First-principles data

With GAM, we obtain for TiIr (Cmmm) a wavenumber of the lowest-lying optical phonon at the Brillouin zone centre (negative if imaginary) of 92.90 cm^-1.
Calculations on LaIrGa$_{5}$ (P4/mmm) (on the lattice of LaCoGa5) with MACE-MPA-0 (machine-learned potential) (remark: without LO-TO splitting) yield a highest optical phonon frequency at Γ of 246 cm^-1.
With DFT (r2SCAN), we obtain for GaAlN2 (R-3m) (+2.25% uniaxial strain along [0001]) an a-axis lattice constant of 2.914 Å, a unit-cell parameter c of 29.30 Å, a ρ of 5.767 g cm⁻³, a mean distance to the closest neighbouring atom of 2.068 Å, a minimum first-shell coordination distance d$_{min}$ of Al of 2.046 Å and a largest Al–ligand distance in the first coordination shell of 2.058 Å.
With hybrid DFT (HSE06), we obtain for MgSnP2O8 (C2/m) (-1.5% biaxial strain in the (100) plane, other dimensions held) a computed energy band gap of 5.05 eV.
With hybrid DFT (HSE06), we obtain for Ir7Rh2 (P-31m) a compression modulus of 376 GPa.
With rVV10, we obtain for Sn$_{3}$GeSe$_{4}$ (Cm) a formation enthalpy of -0.29 eV/atom.
With SCAN, we obtain for Au$_{2}$ZnSiSe$_{4}$ (I$\bar{4}$) (remark: doubtful: it includes the strain energy of another functional's geometry) a formation enthalpy of -0.27 eV/atom.
With r²SCAN+D3(BJ)-ATM, we obtain for Mg$_{4}$Al$_{3}$GaAs$_{4}$O$_{4}$ (P1) (remark: doubtful: it includes the strain energy of another functional's geometry) a formation enthalpy of -1.58 eV/atom.